Calculated properties

r²SCAN predicts that an O atom (bonded to 1 In, 1 Ga and 1 Zn; 3.08 Å from the defect) at interstitial H (charge +1; as a hydroxyl; nearest metals Zn at 2.3 Å, Zn at 2.5 Å, Ga at 2.5 Å, In at 2.9 Å and Ga at 3.0 Å) in amorphous In-Ga-Zn oxide (In:Ga:Zn = 1:1:2) (remark: such values missed their lab check; a learned potential made the glass) has an electric quadrupole coupling constant C_Q of the O-17 nucleus of 6.00 MHz and an asymmetry parameter η of the electric field gradient tensor of 0.12.

LAK on r2SCAN geometries gives an O atom (neighbours Ga at 1.84 Å (which has 4 O), Ga at 1.96 Å (5 O), Ga at 2.04 Å (4 O); 2.48 Å from the defect) at an O vacancy (charge 0; the missing O was bonded to 3 Ga; nearest metals Ga at 1.4 Å, Ga at 1.6 Å, Ga at 2.1 Å, Ga at 3.0 Å and Ga at 3.4 Å) in amorphous Ga2O3 (remark: such values missed their lab check; a learned potential made the glass) an electric quadrupole coupling constant C_Q of the O-17 nucleus of 5.54 MHz and an asymmetry parameter η of the electric field gradient tensor of 0.89.

r²SCAN gives an O atom (neighbours Ga at 1.87 Å (which has 4 O), Ga at 2.03 Å (4 O), In at 2.21 Å (5 O), In at 2.28 Å (5 O); 2.63 Å from the defect) at interstitial H (charge -1; as H on metal; nearest metals Ga at 1.6 Å, In at 2.6 Å, Zn at 2.7 Å, In at 3.4 Å and Ga at 3.6 Å) in InGaZnO4 in a low-density amorphous state at 4.75 g/cm³ (remark: such values missed their lab check; a learned potential made the glass; usually not the lowest form at this charge) an electric quadrupole coupling constant C_Q of the O-17 nucleus of -2.70 MHz and an asymmetry parameter η of the electric field gradient tensor of 0.16.

r²SCAN gives an O atom (bonded to 3 In and 1 Ga at 1.92 to 2.34 Å) in amorphous In-Ga-O with In:Ga = 3:1 (defect-free, quenched sample 4) (remark: such values missed their lab check; a learned potential made the glass) an electric quadrupole coupling constant C_Q of the O-17 nucleus of 2.88 MHz and an asymmetry parameter η of the electric field gradient tensor of 0.23.

HSE06 on r2SCAN geometries gives an O atom (bonded to 4 Ga; to 3 Ga without the defect; 3.33 Å from the defect) at interstitial H (charge -1; as a hydroxyl; nearest metals Ga at 2.4 Å, Ga at 2.4 Å, Ga at 2.4 Å, Ga at 2.5 Å and Ga at 2.8 Å) in amorphous 1:4:1 indium-gallium-zinc oxide (remark: such values missed their lab check; a learned potential made the glass; it may ionize in a larger cell; metals trap two of the electrons, and in HSE06 such forms are almost never as stable as charge +1) an electric quadrupole coupling constant C_Q of the O-17 nucleus of 4.11 MHz.

r²SCAN predicts that an O atom (bonded to 3 In and 1 Ga; 2.15 Å from the defect) at an O vacancy (charge 0; the missing O was bonded to 1 In and 2 Ga; nearest metals In at 1.7 Å, Ga at 1.8 Å, Ga at 2.5 Å, Ga at 3.3 Å and In at 3.4 Å) in amorphous In-Ga-O with In:Ga = 2:1 (remark: such values missed their lab check; a learned potential made the glass; includes a lasting rearrangement of the glass; the sign means little, as η is near 1) has an electric quadrupole coupling constant C_Q of the O-17 nucleus of 2.76 MHz and an asymmetry parameter η of the electric field gradient tensor of 0.96.

LAK on r2SCAN geometries predicts that an O atom (bonded to 3 In and 1 Zn; 2.72 Å from the defect) at an O vacancy (charge 0; the missing O was bonded to 2 In, 1 Ga and 1 Zn; nearest metals In at 1.6 Å, In at 2.0 Å, Zn at 2.5 Å, Ga at 2.8 Å and Zn at 3.6 Å) in amorphous 5:1:3 indium-gallium-zinc oxide (remark: such values missed their lab check; a learned potential made the glass) has an electric quadrupole coupling constant C_Q of the O-17 nucleus of -2.18 MHz.

LAK on r2SCAN geometries gives an O atom (bonded to 1 In, 1 Ga and 1 Zn; 3.66 Å from the defect) at an O vacancy (charge +2; the missing O was bonded to 2 In and 2 Zn; nearest metals In at 2.4 Å, Zn at 2.7 Å, In at 2.8 Å, Zn at 3.2 Å and In at 3.6 Å) in amorphous In-Ga-Zn oxide (In:Ga:Zn = 2:1:2) (remark: such values missed their lab check; a learned potential made the glass; includes a lasting rearrangement of the glass) an electric quadrupole coupling constant C_Q of the O-17 nucleus of 3.52 MHz.

HSE06 on r2SCAN geometries gives an O atom (bonded to 1 In, 1 Ga and 2 Zn; 3.79 Å from the defect) at interstitial H (charge +1; as a hydroxyl; nearest metals Zn at 2.6 Å, Ga at 2.7 Å, Zn at 2.8 Å, Zn at 2.8 Å and In at 2.9 Å) in amorphous 5:1:6 indium-gallium-zinc oxide (remark: such values missed their lab check; a learned potential made the glass) an electric quadrupole coupling constant C_Q of the O-17 nucleus of -1.93 MHz.

HSE06 on r2SCAN geometries predicts that an O atom (bonded to 1 In, 1 Ga and 1 Zn; 3.24 Å from the defect) at an O vacancy holding one H (charge -1; as H on metal; the missing O was bonded to 2 In and 1 Zn; nearest metals Ga at 1.1 Å, Zn at 1.8 Å, Zn at 2.0 Å, In at 3.3 Å and Zn at 3.4 Å) in amorphous In-Ga-Zn oxide (In:Ga:Zn = 3:1:1) (remark: such values missed their lab check; a learned potential made the glass; it may ionize in a larger cell; metals trap two of the electrons, and in HSE06 such forms are almost never as stable as charge +1) has an electric quadrupole coupling constant C_Q of the O-17 nucleus of 5.03 MHz.

LAK on r2SCAN geometries gives an O atom (bonded to 4 In; 3.35 Å from the defect) at an O vacancy holding one H (charge -1; as H on metal; the missing O was bonded to 3 In; nearest metals In at 1.8 Å, In at 1.9 Å, In at 2.2 Å, In at 3.5 Å and In at 3.5 Å) in amorphous In2O3 (remark: such values missed their lab check; a learned potential made the glass; it may ionize in a larger cell; metals trap two of the electrons, and in HSE06 such forms are almost never as stable as charge +1) an electric quadrupole coupling constant C_Q of the O-17 nucleus of 2.03 MHz.

HSE06 on r2SCAN geometries predicts that an O atom (bonded to 2 Ga and 1 Zn; 2.93 Å from the defect) at an O vacancy (charge +2; the missing O was bonded to 1 In, 2 Ga and 1 Zn; nearest metals Ga at 2.4 Å, Zn at 2.5 Å, In at 2.5 Å, Ga at 2.8 Å and Ga at 3.6 Å) in amorphous 1:2:1 indium-gallium-zinc oxide (remark: such values missed their lab check; a learned potential made the glass) has an electric quadrupole coupling constant C_Q of the O-17 nucleus of 4.72 MHz.

LAK on r2SCAN geometries predicts that an O atom (bonded to 1 In and 3 Ga; 2.46 Å from the defect) at an O vacancy (charge 0; the missing O was bonded to 1 In and 2 Ga; nearest metals Ga at 1.5 Å, Ga at 1.6 Å, In at 2.3 Å, In at 3.5 Å and Ga at 3.6 Å) in amorphous In-Ga-O with In:Ga = 1:1 (remark: such values missed their lab check; a learned potential made the glass; includes a lasting rearrangement of the glass) has an electric quadrupole coupling constant C_Q of the O-17 nucleus of 2.77 MHz.

HSE06 on r2SCAN geometries predicts that an O atom (bonded to 3 Ga; 2.79 Å from the defect) at an O vacancy holding one H (charge +1; as H on metal; the missing O was bonded to 1 In and 2 Ga; nearest metals Ga at 1.8 Å, In at 2.1 Å, Ga at 2.8 Å, Ga at 3.2 Å and Ga at 3.2 Å) in amorphous 1:3:2 indium-gallium-zinc oxide (remark: such values missed their lab check; a learned potential made the glass) has an electric quadrupole coupling constant C_Q of the O-17 nucleus of 5.36 MHz.

HSE06 on r2SCAN geometries predicts that an O atom (bonded to 3 In and 1 Zn at 2.03 to 2.55 Å) in amorphous 3:1:2 indium-gallium-zinc oxide (defect-free, quenched sample 1) (remark: such values missed their lab check; a learned potential made the glass) has an electric quadrupole coupling constant C_Q of the O-17 nucleus of 1.74 MHz.

LAK on r2SCAN geometries predicts that an O atom (bonded to 3 In and 1 Zn; 2.47 Å from the defect) at an O vacancy (charge +2; the missing O was bonded to 4 In; nearest metals In at 2.3 Å, In at 2.3 Å, In at 2.5 Å, In at 2.6 Å and Ga at 3.7 Å) in amorphous 4:1:1 indium-gallium-zinc oxide (remark: such values missed their lab check; a learned potential made the glass) has an electric quadrupole coupling constant C_Q of the O-17 nucleus of -2.18 MHz.

r²SCAN predicts that an O atom (bonded to 1 In, 1 Ga and 2 Zn; 2.94 Å from the defect) at an O vacancy holding one H (charge +1; as H on metal; the missing O was bonded to 1 In, 1 Ga and 1 Zn; nearest metals Ga at 1.8 Å, In at 2.1 Å, Zn at 2.4 Å, In at 3.2 Å and Zn at 3.3 Å) in amorphous 4:2:3 indium-gallium-zinc oxide (remark: such values missed their lab check; a learned potential made the glass; the sign means little, as η is near 1) has an electric quadrupole coupling constant C_Q of the O-17 nucleus of 2.56 MHz and an asymmetry parameter η of the electric field gradient tensor of 0.91.

HSE06 on r2SCAN geometries gives an O atom (bonded to 3 In and 1 Zn; 3.97 Å from the defect) at an O vacancy holding one H (charge -1; as H on metal; the missing O was bonded to 2 In and 2 Zn; nearest metals Zn at 1.8 Å, In at 2.0 Å, In at 2.3 Å, Zn at 2.4 Å and Zn at 3.3 Å) in amorphous In-Zn oxide (In:Zn = 1:3) (remark: such values missed their lab check; a learned potential made the glass; it may ionize in a larger cell; metals trap two of the electrons, and in HSE06 such forms are almost never as stable as charge +1) an electric quadrupole coupling constant C_Q of the O-17 nucleus of 1.80 MHz.

HSE06 on r2SCAN geometries predicts that an O atom (neighbours Ga at 1.89 Å (which has 4 O), Ga at 2.02 Å (5 O), In at 2.14 Å (5 O), In at 2.57 Å (5 O), In at 2.60 Å (6 O); 2.68 Å from the defect) at an O vacancy holding one H (charge -1; as H on metal; the missing O was bonded to 4 In; nearest metals In at 2.0 Å, In at 2.1 Å, In at 2.2 Å, In at 2.8 Å and Ga at 3.3 Å) in amorphous In-Ga oxide (In:Ga = 1:2) (remark: such values missed their lab check; a learned potential made the glass; metals trap two of the electrons, and in HSE06 such forms are almost never as stable as charge +1) has an electric quadrupole coupling constant C_Q of the O-17 nucleus of 2.78 MHz and an asymmetry parameter η of the electric field gradient tensor of 0.37.

r²SCAN gives an O atom (bonded to 4 Zn; 2.74 Å from the defect) at interstitial H (charge +1; as a hydroxyl; nearest metals In at 2.6 Å, In at 2.6 Å, Zn at 2.7 Å, Zn at 2.8 Å and Zn at 3.0 Å) in amorphous In-Zn oxide (In:Zn = 2:1) (remark: such values missed their lab check; a learned potential made the glass; includes a lasting rearrangement of the glass) an electric quadrupole coupling constant C_Q of the O-17 nucleus of -2.73 MHz and an asymmetry parameter η of the electric field gradient tensor of 0.36.

r2SCAN with semicore states predicts that an O atom (bonded to 3 In and 1 Ga at 1.92 to 2.42 Å) in amorphous In-Ga-Zn oxide (In:Ga:Zn = 2:1:1) (defect-free, quenched sample 2) (remark: such values missed their lab check; a learned potential made the glass) has an electric quadrupole coupling constant C_Q of the O-17 nucleus of 1.36 MHz.

r²SCAN gives an O atom (bonded to 2 In and 1 Ga; 2.88 Å from the defect) at an O vacancy holding one H (charge +1; as H on metal; the missing O was bonded to 1 In, 1 Ga and 2 Zn; nearest metals Ga at 1.8 Å, Zn at 2.0 Å, Zn at 2.4 Å, In at 2.6 Å and Zn at 3.5 Å) in amorphous 2:1:3 indium-gallium-zinc oxide (remark: such values missed their lab check; a learned potential made the glass) an electric quadrupole coupling constant C_Q of the O-17 nucleus of 4.67 MHz and an asymmetry parameter η of the electric field gradient tensor of 0.36.

r²SCAN predicts that an O atom (bonded to 1 In and 2 Ga; 2.86 Å from the defect) at an O vacancy (charge 0; the missing O was bonded to 2 In and 1 Ga; nearest metals In at 1.8 Å, In at 2.3 Å, Ga at 2.6 Å, Ga at 3.0 Å and Ga at 3.3 Å) in amorphous In-Ga-Zn oxide (In:Ga:Zn = 3:2:1) (remark: such values missed their lab check; a learned potential made the glass; it may ionize in a larger cell) has an electric quadrupole coupling constant C_Q of the O-17 nucleus of 5.79 MHz and an asymmetry parameter η of the electric field gradient tensor of 0.29.

r²SCAN predicts that an O atom (bonded to 2 In and 1 Ga at 1.83 to 2.15 Å) in amorphous 10:1:1 indium-gallium-zinc oxide (defect-free, quenched sample 2) (remark: such values missed their lab check; a learned potential made the glass) has an electric quadrupole coupling constant C_Q of the O-17 nucleus of 5.51 MHz and an asymmetry parameter η of the electric field gradient tensor of 0.67.